| Crystal | Space group | System | Theory | Remark | Effective mass of electrons [m_0] |
|---|---|---|---|---|---|
| trigonal InPbIO6 | #149 | - | DFT (r2SCAN) | - | 0.50 |
| Ba3ZnAs2O | P4/mmm | at 1 GPa | DFT (PBEsol) | doubtful: the gap is so narrow that the bands may be inverted | 0.39 |
| tetragonal AuCd2GaS4 | #121 | keeping the AgCd2GaS4 lattice | hybrid DFT (HSE06) | - | 0.15 |
| orthorhombic Ca3PSb | #59 | - | DFT (r2SCAN) | - | 0.45 |
| BaSrZn2Cl8 | I-4 | - | DFT (PBEsol) | - | 0.41 |
| K4Na2SbBi | P-6m2 | - | hybrid DFT (HSE06) | - | 0.11 |
| ZnInGaSe2Te2 | C2 | - | DFT (r2SCAN) | doubtful | 0.16 |
| monoclinic C6H7NO3 | #11 | at 6 gigapascals | r²SCAN+rVV10 | - | 2.57 |